With HSE, we obtain for AcCuF<sub>6</sub>(11-20) (space group No. 166) (3.6 Å slab) a theoretical energy gap of 3.59 eV.
With PET-MAD-S 1.6 (machine-learned potential), we obtain for Al<sub>2</sub>MgPt<sub>2</sub> (space group No. 59) an atomic volume of 16.7 Å^3/atom.
With GGA-PBEsol, we obtain for Al<sub>4</sub>As<sub>3</sub>ScSe<sub>3</sub> (space group No. 25) (remark: doubtful) a mean electronic dielectric constant ε<sub>∞</sub> of 7.891 and a directionally averaged long-wavelength refractive index of 2.809.
With r²SCAN+SOC, we obtain for the point defect v<sub>Sc</sub>[0] (site 1 of 2) in BiInN<sub>2</sub>Sc<sub>4</sub> (space group No. 187) (supercell of 32 atoms) a density of states within about 0.4 eV of the Fermi energy of 0.455 states/eV per atom.
Calculations on Ca<sub>2</sub>Cs<sub>3</sub>H<sub>8</sub>Rb (space group No. 38) with GW (G₀W₀@HSE06) yield a theoretical energy gap of 5.67 eV.
With r²SCAN, we obtain for D022 Pd<sub>3</sub>V(100) (7.6 Å slab) (remark: not the ground state; doubtful: it includes the strain energy of another functional's geometry) a specific surface energy of 1.89 J m⁻².
Calculations on a neutral Mg-on-Zr antisite (next to 12 Zr) in MgZr3 (space group P4/mmm) (36-atom cell) with r²SCAN yield a density of states within about 0.4 eV of the Fermi energy of 0.968 states/eV per atom.
With GGA-PBEsol, we obtain for CuO<sub>7</sub>P<sub>2</sub>Pd (space group No. 5) (remark: not the ground state) a density of states within about 0.4 eV of the Fermi energy of 0.594 states/eV per atom, a spin polarization near E<sub>F</sub> of -5.12 % and a largest on-site spin moment of 0.654 μ_B.
With r²SCAN+SOC, we obtain for La substituting for Sr (12-fold site) in Ba11Sr3 (space group C2/m) (1 in 6) a density of states within about 0.4 eV of the Fermi energy of 1.742 states/eV per atom.
With HISS, we obtain for GeRu<sub>4</sub>Si<sub>3</sub> (space group No. 123) a density of states within about 0.4 eV of the Fermi energy of 0.102 states/eV per atom.
With HSE, we obtain for the point defect v<sub>N</sub>[0] (site 5 of 5) in AlIn<sub>4</sub>N<sub>5</sub> (space group No. 8) (supercell size: 30 atoms, reference: pure elements) (remark: doubtful: it includes the strain energy of another functional's geometry) a formation energy of 2.43 eV.
With HSE, we obtain for GeSiSrZn<sub>2</sub> (space group No. 107) a theoretical energy gap of 0.00 eV.